Simulation summary

Compound  Space group  Case  Functional  Net magnetic moment [μB per atom]
Rh$_{3}$Ni  Pm$\bar{3}$m  (111) slab, 4.3 Å thick  hybrid DFT (HSE06)  1.0
HfZrMoO$_{6}$  Cm  -  MS0  0.2
Na$_{2}$MoCl$_{4}$F$_{2}$  C2/m  -  DFT (r2SCAN)  0.2
CrPt$_{5}$  Cmmm  (010) slab, 11.7 Å thick  hybrid DFT (HSE06)  0.5